{"compound": "MoHfTaC₃", "space_group": "No. 156", "system": "on the lattice of TaWMoC3", "method": "GGA-PBE", "nearest-neighbor distance averaged over all atoms [Å]": 2.192, "average distance from the Hf site to its 6 nearest neighbors [Å]": 2.247}
{"compound": "Sn₃Zn₂O₈", "space_group": "No. 186", "system": "-3% biaxial strain in the (0001) plane, other dimensions held", "method": "GGA-PBEsol", "nearest-neighbor distance averaged over all atoms [Å]": 1.988, "shortest O nearest-neighbour distance [Å]": 1.947, "longest O bond length in the first coordination shell [Å]": 2.198}
{"compound": "GeGa2Te4", "system": "sheet", "method": "GGA-PBE", "nearest-neighbor distance averaged over all atoms [Å]": 2.796, "z_max − z_min of the atomic positions [Å]": 10.25, "a-axis lattice constant [Å]": 4.070, "average distance from the Ga site to its 6 nearest neighbors [Å]": 2.881}
{"compound": "HfCr₂CN₂", "space_group": "No. 139", "system": "+2.25% shear strain between [110] and [001]", "method": "GGA-PBE", "remark": "not the ground state", "nearest-neighbor distance averaged over all atoms [Å]": 2.053, "shortest N nearest-neighbour distance [Å]": 1.991, "longest N bond length in the first coordination shell [Å]": 2.241}
{"compound": "NiAs-type MoN", "space_group": "P63/mmc", "system": "+3% uniaxial strain along [11-20], other dimensions held", "method": "GGA-PBEsol", "nearest-neighbor distance averaged over all atoms [Å]": 2.173, "shortest N nearest-neighbour distance [Å]": 2.173, "longest N bond length in the first coordination shell [Å]": 2.181}
{"compound": "silver hydrogen difluoride", "space_group": "No. 166", "system": "on the lattice of NaHF2", "method": "GGA-PBE", "nearest-neighbor distance averaged over all atoms [Å]": 1.431, "average distance from the Ag site to its 6 nearest neighbors [Å]": 2.363}
{"compound": "ScY₂LaO₆", "space_group": "No. 8", "system": "on the lattice of LaY2LuO6", "method": "GGA-PBE", "nearest-neighbor distance averaged over all atoms [Å]": 2.208, "average distance from the Sc site to its 6 nearest neighbors [Å]": 2.231}
{"compound": "α-quartz germanium(IV) oxide", "space_group": "No. 154", "system": "+2% biaxial strain in the (10-10) plane, other dimensions held", "method": "GGA-PBE", "nearest-neighbor distance averaged over all atoms [Å]": 1.769, "shortest Ge nearest-neighbour distance [Å]": 1.768, "longest Ge bond length in the first coordination shell [Å]": 1.773}